First-principles data

When a surface Al atom (bonded to 6 Ni and 4 Al, and to F of the adsorbate; 0.1 Å above the adsorbate-free surface's top heavy atom; one of 2 alike) beside reacted XeF2 (split into Xe (with no bond to the surface) and 2 × F (on Al)) on clean NiAl(110) (surface coverage 1.08 nm⁻²) is calculated with r²SCAN on r²SCAN+rVV10 geometries (remark: other products may be lower), the ground-state Bader charge of Al is 1.72 e and the final-state Bader charge of Al, including the core-hole charge is 0.39 e.
When a vanadium substitutional on Ga in indium gallium zinc oxide in R3m, No. 160 is calculated with r2SCAN meta-GGA, the distance between V and its nearest neighbor O in the +2 charge state is 1.78 Å, the displacement of V from the lattice site in charge state +2 is 0.03 Å, the distance between V and its nearest neighbor O in the +1 charge state is 1.79 Å, the displacement of V from the lattice site in charge state +1 is 0.06 Å, the distance between V and its nearest neighbor O in the 0 charge state is 1.92 Å and the displacement of V from the lattice site in charge state 0 is 0.02 Å.
We ran TASK on r²SCAN geometries on monoclinic β-Ga2O3 (C2/m) with 8.33% of the Ga atoms replaced by Ta (3.2×10²¹ cm⁻³) (ordered array of neutral impurities, 6 nearest-neighbor O, pure host's r2SCAN lattice, spin-orbit coupling neglected) (remark: the same calculation in HSE06 missed its lab check; dopant states pin the Fermi level, so the carrier count is an estimate) and found that its m_opt,a of the pristine host under rigid-band electron doping to the same carrier concentration is 0.488 mₑ, its optical mass for E ∥ b in the rigid-band model of the undoped crystal at matched electron density is 0.459 mₑ and its Drude optical mass along a × b for the undoped host bands rigidly filled with the same number of conduction electrons is 0.455 mₑ.
We ran r2SCAN meta-GGA on a free-standing 1.09 nm thick (111) film of RuSi in Pm-3m (13 atomic layers, both faces Si-terminated) and found that its Fermi-level DOS per atom is 0.176 states/(eV atom).